DFT results

Calculations on Mg₄Sc₅La (P4/mmm) with r2SCAN yield an average net Bader charge per La atom of 0.02 e, an average net Bader charge per Sc atom of 0.73 e and an average net Bader charge per Mg atom of -0.89 e.